Q: What does HSE06 hybrid DFT give for trigonal LaBa (P-3m1) (remark: doubtful)?
A: The mean Fermi velocity is 2.222 10⁵ m/s.